CrSnO2 (R-3m), (01-12) surface
functional: r²SCAN
work function: 3.81 eV

CuAl2-type FeGe₂, P at infinite dilution
functional: r²SCAN
dilute heat of solution of P: 0.06 eV
solution energy of P at the solubility limit: 0.85 eV
lattice volume change per dissolved phosphorus atom: -2.3 Å^3
change in heat of solution ΔH_sol on going from the elemental reference to saturation: 0.80 eV

monoclinic Bi₃SbTe₆ (P2₁/m, monoclinic)
functional: HSE06+D3
computed bandgap: 0.95 eV

tetragonal AgBO₄Zn₂ (I-42m, tetragonal)
functional: an optimally tuned hybrid with spin-orbit coupling
computed bandgap: 2.74 eV

SiTeS (P21/c)
functional: r²SCAN+rVV10
energy of exfoliation: 13.4 meV/Å²
ionisation energy of a free-standing layer: 5.867 eV
total magnetic moment per area of an isolated single layer: 0 μB per nm²
computed difference between the minimum direct gap and the fundamental band gap of the freestanding monolayer: 0.01 eV
computed bulk-to-monolayer band-gap widening: 0.22 eV

orthorhombic Ge₄Hf₃Ni₄ (Immm, orthorhombic), (011) facet, NSP calculation
functional: r²SCAN
work function: 4.24 eV

monoclinic Ca₂K₃O₆Ru (C2/m, monoclinic)
functional: r²SCAN
maximum local magnetic moment: 1.67 Bohr magnetons
magnetic polarization J: 0.00 T
E(lowest non-FM order) − E(FM): -7 meV per magnetic atom

triclinic Bi₁₆CrO₅₆Sn₁₅ (P-1, triclinic)
functional: r²SCAN
volume per atom: 13.7 Å^3/atom

rhombohedral Fe₃Si₂ (R-3m, rhombohedral)
functional: r²SCAN
maximum local magnetic moment: 2.21 Bohr magnetons
magnetic polarization J: 0.00 T
magnitude of the spin polarization at the Fermi level: 0.00 %
E(lowest non-FM order) − E(FM): -34 meV per magnetic atom

triclinic Ba₄O₁₆RuSn₁₁ (P1, triclinic)
functional: HSEsol
total magnetic moment per atom: 0.00 μB per atom

tetragonal Si₃Ta₂V₃ (I4cm, tetragonal)
functional: r²SCAN
total magnetic moment per atom: 0.00 μB per atom

monoclinic HKO₇S₂ (P2₁/c, monoclinic), (011) facet
functional: r²SCAN
surface energy γ: 0.14 J m-2

orthorhombic NiO₃Te (Pnma, orthorhombic), (001) facet
functional: HSE06, as a correction to r²SCAN+U+rVV10
HSE06 depth of the valence band maximum below the vacuum level: 6.14 eV
EA (HSE06, most stable surface): 2.33 eV

cubic GeMn₂V (Fm-3m, cubic), (110) facet
functional: RPBE
remark: on (110), next to Mn and V
activation barrier E_a for N₂(ads) dissociation calculated with the RPBE functional: 1.27 eV
dissociative adsorption barrier of gas-phase N₂ (RPBE): 0.21 eV
RPBE dissociative adsorption energy of N₂ (adjacent fragments): -0.41 eV
transition-state energy E_TS for dissociative adsorption of N₂ with the RPBE functional: 0.212 eV

trigonal Al₂H₈Mg (P-3m1, trigonal)
functional: r²SCAN+rVV10
volume per atom: 12.2 Å^3/atom

TaVReS6 (P1)
functional: r²SCAN+rVV10
enthalpy of formation: -1.02 eV atom⁻¹